Simulation summary

Formula & Symmetry & System & Theory & Remark & Result & expt. \\
\hline
A15 trichromium silicide & - & - & DFT (r2SCAN) & - & ΔE$_f$ -0.16 eV/atom & formation enthalpy = -33.7 kcal/mol (298 K) \\
InGa$_3$Se$_3$S & P3m1, trigonal & external pressure of 4.5 GPa & DFT (LDA) & doubtful & conduction-band effective mass 0.10 mₑ & - \\
CdZrO2Br2 & P4mm & on the lattice of PbZrO2Br2 & PBE+rVV10L & - & conduction-band effective mass 0.46 mₑ & - \\
MgZnSe2 & P3m1 & - & DFT (PBE) & - & volumetric mass density 4.068 g/cm³; nearest-neighbor distance averaged over all atoms 2.513 angstrom; length of lattice vector a 4.146 angstrom; lattice parameter c 6.789 angstrom; min. NN distance for Zn 2.486 angstrom & - \\